First-principles data

TaV2Ga (P4/mmm)
functional: r²SCAN
DOS at EF with SOC: 0.52 per eV per atom

Ir3NiY4 (Pmmm, No. 47)
functional: r²SCAN
C44: 30.7 GPa
C55: 49.5 GPa
C66: 49.9 GPa

SrRhBi (P21/c)
functional: r2SCAN+rVV10
average net Bader charge per Sr atom: 1.38 e
average net Bader charge per Rh atom: -0.95 e
average net Bader charge per Bi atom: -0.43 e

WCrO4 (Cmmm, No. 65)
functional: GW (G0W0@HSE06)
calculated bandgap: 1.10 eV

Na2CaMnAl2(PO4)2(OH)2F4 (P-1)
functional: r2SCAN+U shifted to the HSE06 gap
photon energy hν at the 1 per micron onset of direct absorption: 7.25 eV
calculated offset of the absorption onset above the band gap: 1.20 eV
photon energy hν at the 10 per micron onset of direct absorption: 8.74 eV
absorption coefficient at 589 nm from direct transitions: 0.00 per μm
maximum theoretical PV efficiency for a 0.5-micrometer-thick absorber (direct absorption only): 0.0 %

PdCaP (Pmc21, No. 26)
functional: r²SCAN
intraband plasma frequency: 0.35 eV
rms band velocity at the Fermi level: 1.79 ×10⁵ m/s
figure of merit ρ0λ: 799 ×10⁻¹⁶ Ω m²
minimum plasma energy ħω_p: 0.27 eV
highest plasma frequency ωp in any direction: 0.46 eV
figure of merit ρλ along the optimal transport axis: 511 ×10⁻¹⁶ Ω m²

NiNTe (P21/c, No. 14)
functional: r2SCAN+rVV10
mean Bader basin volume V_Bader of Ni: 14.0 Å3
mean Bader basin volume V_Bader of N: 17.8 Å3
mean Bader basin volume V_Bader of Te: 33.8 Å3

copper antimony ditelluride (Pnma, No. 62)
functional: r2SCAN+rVV10
me*: 0.36 mₑ

Al4Au3Sr2Ge (P-4m2, No. 115)
functional: r²SCAN
hyperbolic bandwidth: 0.00 eV
absorptive part ε2 of the interband dielectric function averaged from 800 to 2500 nm: 40

CoAcRbO4 (P21/m, No. 11)
functional: r2SCAN+U
splitting between the top valence band and the next same-spin band: 0.01 eV

In4Bi5 (C2/m)
functional: r2SCAN+rVV10
In 5s orbital occupancy per atom: 1.3
mean energy of the filled indium 5s states measured from the Fermi level: -5.10 eV
In 5p orbital occupancy per atom: 1.8
Bi 6s orbital occupancy per atom: 1.8
mean energy of the filled bismuth 6s states measured from the Fermi level: -10.78 eV
Bi 6p orbital occupancy per atom: 3.1

SrBaSi2 (Amm2, No. 38)
functional: r²SCAN
imaginary part of the dielectric constant due to interband transitions at 0.5 eV: 13
imaginary part of the dielectric constant due to interband transitions at 0.75 eV: 10
imaginary part of the dielectric constant due to interband transitions at 1 eV: 14
imaginary part of the dielectric constant due to interband transitions at 1.25 eV: 9.9
imaginary part of the dielectric constant due to interband transitions at 1.5 eV: 6.5
imaginary part of the dielectric constant due to interband transitions at 2 eV: 12

CsMgScSe3 (P21/m)
functional: r2SCAN+rVV10
mean Bader basin volume V_Bader of Cs: 37.9 Å3
mean Bader basin volume V_Bader of Mg: 6.2 Å3
mean Bader basin volume V_Bader of Sc: 11.2 Å3
mean Bader basin volume V_Bader of Se: 39.6 Å3

BiMg2H (Pnma, No. 62)
functional: r²SCAN
Bi 6s orbital occupancy per atom: 1.9
bismuth 6s band centre (filled states only, valence band top at zero): -10.64 eV
Bi 6p orbital occupancy per atom: 4.9
bismuth 6p band centre (filled states only, valence band top at zero): -2.01 eV
H 1s orbital occupancy per atom: 1.7
hydrogen 1s band centre (filled states only, valence band top at zero): -5.03 eV

ZnYKTe3 (Cmcm, No. 63)
functional: r2SCAN+rVV10
average net Bader charge per K atom: 0.82 e
average net Bader charge per Y atom: 1.87 e
average net Bader charge per Zn atom: 0.51 e
average net Bader charge per Te atom: -1.07 e

C14H20ClN (P21)
functional: r2SCAN+rVV10
C 2p orbital occupancy per atom: 2.9
carbon 2p band centre (filled states only, valence band top at zero): -4.50 eV
H 1s orbital occupancy per atom: 0.7
hydrogen 1s band centre (filled states only, valence band top at zero): -5.08 eV
N 2p orbital occupancy per atom: 3.3
nitrogen 2p band centre (filled states only, valence band top at zero): -6.90 eV

ReURbO6 (Imm2, No. 44)
functional: r2SCAN+U shifted to the HSE06 gap
na(589 nm): 0.14
b-axis refractive index at 589 nm: 2.31
c-axis refractive index at 589 nm: 2.27

Sr2GaSnTe5 (Cmc21)
functional: r2SCAN+rVV10
mean Bader basin volume V_Bader of Sr: 20.6 Å3
mean Bader basin volume V_Bader of Ga: 17.7 Å3
mean Bader basin volume V_Bader of Sn: 23.7 Å3
mean Bader basin volume V_Bader of Te: 42.4 Å3

GdMnBr (P-3m1)
functional: r2SCAN+rVV10
calculated bandgap: 0.00 eV

CuSrBa (Pm, No. 6)
functional: r2SCAN+rVV10
bulk modulus B: 13.6 GPa

GaAuCl5 (C2/c, No. 15)
functional: r2SCAN+rVV10
formation enthalpy: -0.93 eV atom⁻¹

Pd4Sr3Ge4 (Immm, No. 71)
functional: r²SCAN
C11: 135 GPa
C12: 39.0 GPa
C13: 74.7 GPa
C22: 102 GPa
C23: 56.8 GPa
C33: 141 GPa

BaCaRhGa (R3m)
functional: r2SCAN+rVV10
C11: 57.2 GPa
C12: 40.5 GPa
C13: 13.6 GPa
C33: 28.0 GPa
C44: 4.4 GPa
C14: 2.2 GPa

NiCoFeTa (Pmmm, No. 47)
functional: r²SCAN
formation enthalpy: -0.11 eV atom⁻¹